With TM, we obtain for rhombohedral LaAuO2 (#166) (pressure: 12 GPa) a calculated direct band gap of 2.421 eV.